Simulation summary

[r2SCAN] Fe5Co3 in Im-3m, no. 229: volume per atom = 11.4 Å³/atom